Calculated properties

Pt6FeV2 [P-62m]; mBEEF (remark: not the ground state; doubtful); net magnetization 0.27 Bohr magnetons per atom
CrRu2 [Pnma], (010) surface, 4.0 Å film; PBEsol+SOC; net magnetization 0.37 Bohr magnetons per atom
MoZrTi2Se8 [C2/m], sheet, 1 layer thick; rVV10; net magnetization 0.14 Bohr magnetons per atom
orthorhombic yttrium orthoferrite (100) surface [Pnma], 11.1 Å thick; DFT (r2SCAN); net magnetization 0.82 Bohr magnetons per atom
neptunyl fluoride (NpO2F2) [R-3m]; r2SCAN+D3(BJ); net magnetization 0.20 Bohr magnetons per atom
Pd2GdSi (100) surface [Pnma], 7.3 Å thick; hybrid DFT (HSE06); net magnetization 1.89 Bohr magnetons per atom
Al2Rh3Fe (101) surface [P4/mmm], 5.6 Å thick; DFT (r2SCAN); net magnetization 0.74 Bohr magnetons per atom
rubidium tetrachlorochromate(II) (Rb2CrCl4) [I4/mmm], (100) slab, 5.0 Å thick; hybrid DFT (HSE06); net magnetization 0.57 Bohr magnetons per atom
Fe4YGe2 (100) surface [P42/mnm], 10.7 Å thick; hybrid DFT (HSE06); net magnetization 1.48 Bohr magnetons per atom
CmAs, (001) film, roughly 12 Å in thickness, tin in place of the outermost curium; DFT (PBEsol); net magnetization 1.72 Bohr magnetons per atom
MnNi4Ge [C2/m], (100) surface, 15.0 Å film; r2SCAN+rVV10; net magnetization 0.85 Bohr magnetons per atom
infinite-layer FeCaO2 [P4/mmm]; AM05; net magnetization 1.00 Bohr magnetons per atom